When a Pd atom occupying a Cu lattice site in chalcopyrite BCuSe2 (6.25% Pd substitution) is calculated with DFT (r2SCAN), the lattice constant a is 5.311 Å, the lattice constant c is 9.625 Å, the avg. dopant–NN distance (4 neighbors) is 2.460 Å and the ΔV_atom/V_atom is 0.439 %.
When the (110) surface of Sc2HfCu [P4/mmm] (6.7 Å film) is calculated with HSEsol+SOC, the E_vac − EF is 3.2 eV.
When a Hf atom occupying a Sc lattice site in rhombohedral MoO6Sc3 [R-3, no. 148] (substituted fraction x = 1/12) is calculated with r2SCAN+D3(BJ)-ATM, the net spin magnetisation per cell is 11 Bohr magnetons and the largest local magnetic moment (spin contribution) is 1.879 Bohr magnetons.
When a Ni atom occupying a Co lattice site (site 1 of 3) in monoclinic Co3U [C2/m, no. 12] (substituted fraction x = 1/27) is calculated with rVV10 (remark: doubtful: it includes the strain energy of another functional's geometry), the energy of substitution is 0.0 eV.
When a Se atom occupying a S lattice site (site 1 of 3) in enargite-type Cu3PS4 (substituted fraction x = 1/16) is calculated with DFT (r2SCAN), the lattice constant a is 7.238 Å, the lattice parameter b is 6.325 Å, the lattice constant c is 6.057 Å, the avg. dopant–NN distance (4 neighbors) is 2.355 Å and the ΔV_atom/V_atom is 1.123 %.
When monoclinic Ag2In3(100) surface [C2/m, no. 12] (film thickness 9.0 Å) is calculated with DFT (PBEsol), the E_vac − EF is 4.2 eV.
We ran HSEsol on ErTiSi [P4/nmm] and found that its calculated band gap is 0.0 eV.
We ran DFT (PBEsol) on a (001) film of Pd2AuCu2 (about 9 Å thick ({110} on the underlying tetragonal axes)) and found that its electronic density of states near the Fermi level (within about 0.2 eV) is 0.489 states/eV per atom.
When orthorhombic BiO3Sc(100) surface [Pnma, no. 62] (film thickness 11.7 Å) is calculated with hybrid DFT (HSE06), the mean NN distance is 2.093 Å, the film thickness t from the outermost nuclear positions is 10.61 Å and the shortest interatomic contact is 1.971 Å.
We ran MS-PBEl on BaCa2Au2 [I4/mmm] (remark: doubtful: it includes the strain energy of another functional's geometry) and found that its formation energy per atom is -0.6 eV atom⁻¹.
When monoclinic AgInTi(100) surface [C2/m, no. 12] (film thickness 14.3 Å) is calculated with hybrid DFT (HSE06), the net magnetic moment μ is 0.5 Bohr magnetons per atom.
When a 2D sheet of 1T-Br2V (1L) is calculated with rVV10 (remark: not the ground state), the largest local magnetic moment (spin contribution) is 2.688 Bohr magnetons.
We ran DFT (LDA) on a neutral vacancy on the Rh sublattice in a sheet of BrPoRh (cell size N_atoms = 36) and found that its ionisation energy is 5.1 eV.
When a neutral N interstitial in MgCo [Fd-3m] (24-atom cell) is calculated with EV93 (remark: doubtful), the net spin magnetisation per cell is 16.99 Bohr magnetons.
We ran DFT (PBEsol) on tetragonal TaTi2Zn(110) surface [P4/mmm, no. 123] (film thickness 6.8 Å) (remark: doubtful: the cells may differ in a second way, such as a distortion that only some of them made, so their differences needn't come from the stated change) and found that its surface energy per unit area is 2.1 J/m^2.
When rhombohedral Al4Cu [R-3m, no. 166] is calculated with EAM (force field), the mean atomic volume is 15 A^3/atom.
We ran DFT (PBEsol) on a neutral vacancy on the Al sublattice in tetragonal AlIrSc2 [P4/mmm, no. 123] (32-atom cell, chemical potentials of the pure elements) and found that its E_f is 1.7 eV.
We ran rVV10 on a 2D sheet of monoclinic Mo3S2Se3Te [Cm, no. 8] (1L) (remark: doubtful) and found that its ionisation energy is 5.2 eV.
When monoclinic C6Ti5Zr(010) surface [C2/m, no. 12] (film thickness 4.6 Å) is calculated with DFT (PBEsol), the surface energy per unit area is 4.0 J/m^2.
We ran DFT (PBEsol) on a neutral vacancy on the Si sublattice in tetragonal Ru2Si2Yb [I4/mmm, no. 139] (25-atom cell, chemical potentials of the pure elements) and found that its E_f is 4.5 eV.
We ran r2SCAN+rVV10 on a neutral vacancy on the Ag sublattice in monoclinic Ag2F8InNi [P2/m, no. 10] (24-atom cell, chemical potentials of the pure elements) (remark: doubtful: it includes the strain energy of another functional's geometry) and found that its E_f is 2.2 eV.
When Bi substituting for Sb in PdSbF6 [Fm-3m] (1 in 4) is calculated with DFT (PBEsol), the energy of substitution is -0.3 eV.
When orthorhombic Ag5Au6Ge(001) surface [Immm, no. 71] (film thickness 6.1 Å) is calculated with DFT (PBEsol), the electronic density of states near the Fermi level (within about 0.2 eV) is 0.349 states/eV per atom.
When the (110) surface of Fr2NaInF6 [Fm-3m] (6.4 Å film) is calculated with DFT (PBEsol), the surface energy per unit area is 0.3 J/m^2.
When a neutral vacancy on the Ge sublattice (site 3 of 3) in tetragonal Ge4InLa2Pt3 [P-4m2, no. 115] (30-atom cell, chemical potentials of the pure elements) is calculated with MACE-MPA-0 (machine-learned potential), the E_f is 0.9 eV.
When a neutral Al-on-Cu antisite in Ru2PtCuAl2 [Cmmm] (24-atom cell, from the pure elements) is calculated with DFT (PBEsol), the E_f is -2.5 eV.
When orthorhombic ordered Cd0.5Zn0.5Te(010) surface [Pmc21, no. 26] (film thickness 7.7 Å) is calculated with hybrid DFT (HSE06), the calculated min. direct gap is 2.424 eV.
When cubic GaInSeTi6 [F-43m, no. 216] is calculated with DFT (r2SCAN), the alloy formation enthalpy from the Fm-3m parent compounds Ti6Ga2Se and Ti6In2Se is 5.903 meV atom⁻¹.
When triclinic Fe4Ni2Pd [P-1, no. 2] is calculated with MACE-MPA-0 (machine-learned potential), the mean atomic volume is 12 A^3/atom.
We ran MS0 on tetragonal ordered Ba0.5Ca0.5(100) surface [P4/nmm, no. 129] (film thickness 14.0 Å) and found that its E_vac − EF is 2.5 eV.
When Rh substituting for Ge in Cu2GeS3 [Imm2] (1 in 5) is calculated with rev-vdW-DF2, the electronic density of states near the Fermi level (within about 0.4 eV) is 0.256 states/eV per atom.
We ran hybrid DFT (HSE06) on tetragonal At6Rb2Te(101) surface [I4/m, no. 87] (film thickness 13.5 Å) and found that its mean NN distance is 3.218 Å, its film thickness t from the outermost nuclear positions is 10.87 Å and its shortest interatomic contact is 3.026 Å.